Formula	Case	Theory	Remark	Result
amorphous InGaZnO4 of low density (5.53 g/cm³)	O atom (bonded to 3 In and 1 Zn; 3.10 Å from the defect) at an O vacancy holding two H (charge +2; as one H on metal and a hydroxyl; the missing O was bonded to 2 In, 1 Ga and 1 Zn; nearest metals Ga at 1.7 Å, Zn at 2.0 Å, In at 2.6 Å, In at 2.9 Å and Ga at 3.1 Å)	LAK on r2SCAN geometries	such values missed their lab check; a learned potential made the glass	quadrupole coupling C_Q of ¹⁷O -2.01 MHz
amorphous In-Ga oxide (In:Ga = 1:1)	O atom (bonded to 3 In and 1 Ga; 3.19 Å from the defect) at an O vacancy holding two H (charge +2; as one H on metal and a hydroxyl; the missing O was bonded to 1 In and 2 Ga; nearest metals In at 2.0 Å, Ga at 2.2 Å, Ga at 2.2 Å, Ga at 3.2 Å and In at 3.3 Å)	r2SCAN meta-GGA	such values missed their lab check; a learned potential made the glass; the structure isn't a minimum in HSE06	quadrupole coupling C_Q of ¹⁷O -2.12 MHz; field-gradient asymmetry η 0.83
amorphous In-Ga-Zn oxide (In:Ga:Zn = 4:1:1)	O atom (bonded to 4 In at 2.08 to 2.31 Å), defect-free, quenched sample 2	HSE06 on r2SCAN geometries	such values missed their lab check; a learned potential made the glass	quadrupole coupling C_Q of ¹⁷O -1.85 MHz
amorphous In-Ga-Zn oxide (In:Ga:Zn = 2:3:1)	O atom (bonded to 1 In, 2 Ga and 1 Zn; 2.49 Å from the defect) at an O vacancy holding one H (charge +1; as H on metal; the missing O was bonded to 1 In and 2 Ga; nearest metals Ga at 1.8 Å, In at 2.2 Å, Ga at 2.9 Å, Ga at 3.4 Å and Ga at 3.6 Å)	r2SCAN meta-GGA	such values missed their lab check; a learned potential made the glass; includes a lasting rearrangement of the glass	quadrupole coupling C_Q of ¹⁷O 2.74 MHz; field-gradient asymmetry η 0.35
a-InZnO (In:Zn = 1:2)	O atom (bonded to 3 In and 1 Zn; 3.97 Å from the defect) at interstitial H (charge -1; as H on metal; nearest metals Zn at 1.6 Å, In at 2.3 Å, In at 2.5 Å, Zn at 2.8 Å and In at 3.1 Å)	LAK on r2SCAN geometries	such values missed their lab check; a learned potential made the glass; the structure isn't a minimum in HSE06; usually not the lowest form at this charge; includes a lasting rearrangement of the glass; the sign means little, as η is near 1	quadrupole coupling C_Q of ¹⁷O 1.69 MHz
a-In–Ga–Zn–O with cation ratio In:Ga:Zn = 3:1:1	O atom (bonded to 4 In; 2.69 Å from the defect) at an O vacancy (charge 0; the missing O was bonded to 2 In and 1 Zn; nearest metals In at 1.7 Å, Zn at 1.8 Å, In at 1.9 Å, In at 3.3 Å and Zn at 3.3 Å)	LAK on r2SCAN geometries	such values missed their lab check; a learned potential made the glass; it may ionize in a larger cell; includes a lasting rearrangement of the glass	quadrupole coupling C_Q of ¹⁷O 2.29 MHz
amorphous In-Zn oxide (In:Zn = 1:1)	O atom (bonded to 3 In and 1 Zn; to 2 In and 2 Zn without the defect; 2.73 Å from the defect) at an O vacancy holding two H (charge 0; as two H on metals; the missing O was bonded to 2 In and 1 Zn; nearest metals Zn at 1.9 Å, In at 2.0 Å, In at 2.1 Å, In at 3.1 Å and In at 3.4 Å)	LAK on r2SCAN geometries	such values missed their lab check; a learned potential made the glass; includes a lasting rearrangement of the glass	quadrupole coupling C_Q of ¹⁷O 1.95 MHz
a-In–Ga–Zn–O with cation ratio In:Ga:Zn = 3:1:2	O atom (bonded to 2 In and 1 Ga; 3.56 Å from the defect) at an O vacancy (charge 0; the missing O was bonded to 4 In; nearest metals In at 1.7 Å, In at 2.1 Å, In at 2.2 Å, In at 2.4 Å and Ga at 3.4 Å)	LAK on r2SCAN geometries	such values missed their lab check; a learned potential made the glass; includes a lasting rearrangement of the glass	quadrupole coupling C_Q of ¹⁷O 4.65 MHz